Sn_In with added F near the a-HfO<sub>2</sub>/a-In<sub>2</sub>O<sub>3</sub> interface, 6.6 Å into the amorphous In2O3 from interface 1
functional: HISS
remark: one site in one model; a metastable level in HSE06; the glass itself may hold the carrier; the passivant doesn't stay bonded at the defect; includes a wider rearrangement of the stack; involves a charge at which the stack's own anions bond to each other; the same calculation in HSE06 missed its lab check
(+2/+1) charge transition level above the VBM of amorphous In<sub>2</sub>O<sub>3</sub>: 2.88 eV